Calculated properties

cyclo-CCHCHCHCH adsorbed on Ir(100); rev-vdW-DF2; net Bader charge of the adsorbate: -0.22 e; work-function difference between the surface with and without the adsorbate, one adsorbate per 1.19 nm²: -0.81 eV; highest harmonic vibrational frequency of the adsorbate: 3114 cm⁻¹
SiCl2I adsorbed on Ti5Si3(0001) exposing both Si and Ti atoms; rev-vdW-DF2 (remark: the program warned about an electronic state); net Bader charge of the adsorbate: -0.92 e; work-function difference between the surface with and without the adsorbate, one adsorbate per 1.44 nm²: 0.02 eV; highest harmonic vibrational frequency of the adsorbate: 421 cm⁻¹
NO adsorbed on Cl-precovered Mo(110) with 8.9 Cl atoms per nm², simulation cell of 1.12 nm² in the surface plane; rev-vdW-DF2; net Bader charge of the adsorbate: -1.33 e; work-function difference between the surface with and without the adsorbate: 0.07 eV; highest harmonic vibrational frequency of the adsorbate: 817 cm⁻¹
PH3 adsorbed on Cu(100), with half a layer of Cl in fourfold hollows (c(2×2)), coverage 0.99 per nm², intact; r2SCAN+rVV10; net Bader charge of the adsorbate: 0.02 e; ΔΦ_ads: -0.18 eV
SiMe3Cl adsorbed on fluorinated rutile GeO2(110), with 5.6 terminal F and 5.6 bridging F per nm², coverage 0.93 per nm², intact; r2SCAN+rVV10; net Bader charge of the adsorbate: 0.05 e; ΔE_vac on adsorption: -0.52 eV
MgCp2 adsorbed on Si(100)-(2×1), with one F on each dimer atom, coverage 0.85 per nm², intact; r2SCAN+rVV10; net Bader charge of the adsorbate: 0.06 e; ΔE_vac on adsorption: -0.21 eV
Al(N(CH3)2)(dmap) adsorbed on Al-terminated NiAl(100), dmap: 1-dimethylamino-2-propoxide; rev-vdW-DF2; net Bader charge of the adsorbate: -0.73 e; work-function difference between the surface with and without the adsorbate, one adsorbate per 1.49 nm²: -1.52 eV; highest harmonic vibrational frequency of the adsorbate: 3048 cm⁻¹
SiH3CH3 adsorbed on the Si-terminated (111) face of NiSi2 after preadsorption of 5.2 CH2CHCH2 species per nm², simulation cell of 1.15 nm² in the surface plane; rev-vdW-DF2 (remark: the surface itself rearranges; the layer has a lower arrangement that the search missed; the search may have missed a lower arrangement of the layer); net Bader charge of the adsorbate: 0.00 e; work-function difference between the surface with and without the adsorbate: -0.01 eV; highest harmonic vibrational frequency of the adsorbate: 3024 cm⁻¹
CCHCH2CCCHCHC adsorbed on O-precovered Rh(211) with 5.6 O atoms per nm², simulation cell of 1.07 nm² in the surface plane; rev-vdW-DF2 (remark: the surface itself rearranges; the layer rearranges into a higher form than its reference, and a lower one may exist; the search may have missed a lower arrangement of the layer); net Bader charge of the adsorbate: -0.75 e; work-function difference between the surface with and without the adsorbate: -0.78 eV; highest harmonic vibrational frequency of the adsorbate: 3055 cm⁻¹
SiH3N(CH3)2 adsorbed on Si-terminated CoSi2(111) precovered with 9.0 Cl per nm², simulation cell of 1.12 nm² in the surface plane; rev-vdW-DF2 (remark: the surface itself rearranges; may include a further rebuilding of the surface); net Bader charge of the adsorbate: 0.17 e; work-function difference between the surface with and without the adsorbate: -0.58 eV; highest harmonic vibrational frequency of the adsorbate: 3010 cm⁻¹
acetylacetone (enol) adsorbed on α-quartz SiO2(10-10) with 7.6 vicinal silanols per nm², molecular adsorbate, areal density 0.76 nm⁻²; r2SCAN+rVV10; net Bader charge of the adsorbate: 0.05 e; ΔE_vac on adsorption: -0.82 eV
SiH3N(CH3)2 adsorbed on Si-terminated IrSi(011) (axes b < a < c) precovered with 2.5 CH2CHCH2 per nm², simulation cell of 1.57 nm² in the surface plane; rev-vdW-DF2 (remark: the layer rearranges into a higher form than its reference, and a lower one may exist; it may split as it lands); net Bader charge of the adsorbate: -0.03 e; work-function difference between the surface with and without the adsorbate: -0.60 eV; highest harmonic vibrational frequency of the adsorbate: 3074 cm⁻¹
Mo(NH3)(PF3)3(ads) on β-Mo2N(001) (Mo/N-term.); rev-vdW-DF2 (remark: some starts fell apart, so it may be short-lived); net Bader charge of the adsorbate: -0.84 e; work-function difference between the surface with and without the adsorbate, one adsorbate per 1.62 nm²: 0.64 eV; highest harmonic vibrational frequency of the adsorbate: 3407 cm⁻¹
COOH adsorbate on Al/Cu-terminated η2-CuAl(001) slab (axes b < c < a); rev-vdW-DF2; net Bader charge of the adsorbate: -0.97 e; work-function difference between the surface with and without the adsorbate, one adsorbate per 1.23 nm²: -0.29 eV; highest harmonic vibrational frequency of the adsorbate: 3472 cm⁻¹
MoBr4 on Si-terminated tetragonal MoSi2(112) with 8.1 preadsorbed Cl atoms per nm², simulation cell of 1.24 nm² in the surface plane; rev-vdW-DF2 (remark: the surface itself rearranges; the layer has a lower arrangement that the search missed; may include a further rebuilding of the surface); net Bader charge of the adsorbate: 0.16 e; work-function difference between the surface with and without the adsorbate: 0.00 eV; highest harmonic vibrational frequency of the adsorbate: 313 cm⁻¹
NbCl5 adsorbed on Si-terminated NbSi2(10-12) precovered with 5.2 I per nm², 1.53 nm² cell; rev-vdW-DF2; net Bader charge of the adsorbate: -0.46 e; work-function difference between the surface with and without the adsorbate: 0.37 eV; highest harmonic vibrational frequency of the adsorbate: 411 cm⁻¹
ZrCp(NMe2)3 adsorbed on Ge(100)-(2×1), with one H on each dimer atom, molecular adsorbate, areal density 0.78 nm⁻²; r2SCAN+rVV10 (remark: at best metastable, as a reacted form is lower in r2SCAN+rVV10); net Bader charge of the adsorbate: 0.01 e; ΔE_vac on adsorption: -0.26 eV
H2O2 on the bare (111) surface of bixbyite Y2O3, molecular adsorbate, areal density 0.52 nm⁻²; r2SCAN+rVV10 (remark: at best metastable, as a reacted form is lower in r2SCAN+rVV10); net Bader charge of the adsorbate: -0.08 e; ΔE_vac on adsorption: 0.30 eV
MoO2Cl2 adsorbed on GaN(10-10), with one OH on each top Ga and one H on each top N, coverage 1.01 per nm², intact; r2SCAN+rVV10; net Bader charge of the adsorbate: -0.11 e; ΔE_vac on adsorption: 1.10 eV
Ru(CH2C(CH)CH2) adsorbed on Al/Ru-terminated RuAl(110); rev-vdW-DF2; net Bader charge of the adsorbate: -1.17 e; work-function difference between the surface with and without the adsorbate, one adsorbate per 1.01 nm²: -0.60 eV; highest harmonic vibrational frequency of the adsorbate: 3089 cm⁻¹
GaMe3 adsorbed on AlN(10-10), with one NH2 on each top Al and one H on each top N, molecular adsorbate, areal density 1.08 nm⁻²; r2SCAN+rVV10; net Bader charge of the adsorbate: -0.11 e; ΔE_vac on adsorption: 0.97 eV
SiCl4 adsorbed on Si-terminated Mo3Si(110) with 5.9 × 10¹⁴ atoms/cm² of predeposited Si, simulation cell of 1.35 nm² in the surface plane; rev-vdW-DF2; net Bader charge of the adsorbate: -0.04 e; work-function difference between the surface with and without the adsorbate: -0.06 eV; highest harmonic vibrational frequency of the adsorbate: 593 cm⁻¹
SiH2I adsorbed on Si-terminated PtSi(011) (axes b < a < c) with 5.1 F per nm² adsorbed beforehand, simulation cell of 1.58 nm² in the surface plane; rev-vdW-DF2; net Bader charge of the adsorbate: 0.48 e; work-function difference between the surface with and without the adsorbate: -0.37 eV; highest harmonic vibrational frequency of the adsorbate: 2185 cm⁻¹
SiH3 adsorbate on the CoSi(100) slab with mixed Co–Si termination and a pre-existing adlayer of 4.3 PF3 units per nm², simulation cell of 1.17 nm² in the surface plane; rev-vdW-DF2; net Bader charge of the adsorbate: 0.15 e; work-function difference between the surface with and without the adsorbate: -0.05 eV; highest harmonic vibrational frequency of the adsorbate: 2235 cm⁻¹
atomic H adsorbed on Ru/Si-terminated CsCl-type RuSi(110) precovered with 7.2 Cl per nm², simulation cell of 0.97 nm² in the surface plane; rev-vdW-DF2; net Bader charge of the adsorbate: -0.21 e; work-function difference between the surface with and without the adsorbate: -0.06 eV; highest harmonic vibrational frequency of the adsorbate: 1719 cm⁻¹
Si2Cl6 on nickel-terminated δ-Ni2Si(100) (axes b < a < c) with a pre-existing chlorine coverage of 3.8 atoms per nm², simulation cell of 1.05 nm² in the surface plane; rev-vdW-DF2 (remark: the layer rearranges into a higher form than its reference, and a lower one may exist); net Bader charge of the adsorbate: 0.04 e; work-function difference between the surface with and without the adsorbate: -1.02 eV; highest harmonic vibrational frequency of the adsorbate: 596 cm⁻¹
SiHCl2/C54-TiSi2(111) (Si termination, C6H6 precoverage 1.7 nm⁻²), simulation cell of 1.82 nm² in the surface plane; rev-vdW-DF2; net Bader charge of the adsorbate: -0.54 e; work-function difference between the surface with and without the adsorbate: 0.44 eV; highest harmonic vibrational frequency of the adsorbate: 2060 cm⁻¹
Si3H8 on MnP-type RhSi(011) (axes b < a < c), Si termination, precovered with 7.6 Cl per nm², simulation cell of 1.58 nm² in the surface plane; rev-vdW-DF2 (remark: an adsorbed state may be short-lived); net Bader charge of the adsorbate: 0.02 e; work-function difference between the surface with and without the adsorbate: 0.02 eV; highest harmonic vibrational frequency of the adsorbate: 2160 cm⁻¹
SiH2(NEt2)2 adsorbed on fluorinated β-Ga2O3(010), with 2.9 terminal F and 8.7 bridging F per nm², molecular adsorbate, areal density 0.49 nm⁻²; r2SCAN+rVV10 (remark: the surface is metastable, as it has a lower form); net Bader charge of the adsorbate: 0.56 e; ΔE_vac on adsorption: -0.96 eV
HBr on a 2×2 GaAs(100) surface terminated in As dimers, one H per dimer, molecular adsorbate, areal density 0.78 nm⁻²; r2SCAN+rVV10; net Bader charge of the adsorbate: -0.08 e; ΔE_vac on adsorption: 0.14 eV
Al(CH3)2 adsorbed on the Al/Co-terminated (110) surface of CoAl precovered with Al at 14.3 nm⁻², simulation cell of 0.91 nm² in the surface plane; rev-vdW-DF2 (remark: an adsorbed state may be short-lived); net Bader charge of the adsorbate: 0.12 e; work-function difference between the surface with and without the adsorbate: 0.17 eV; highest harmonic vibrational frequency of the adsorbate: 3005 cm⁻¹
atomic H adsorbed on Al-terminated γ-TiAl(110) precovered with 10.2 CH3 per nm², 1.37 nm² cell; rev-vdW-DF2 (remark: the surface itself rearranges; the layer rearranges into a lower form than its reference; may include a further rebuilding of the surface); net Bader charge of the adsorbate: -0.76 e; work-function difference between the surface with and without the adsorbate: -0.02 eV; highest harmonic vibrational frequency of the adsorbate: 1298 cm⁻¹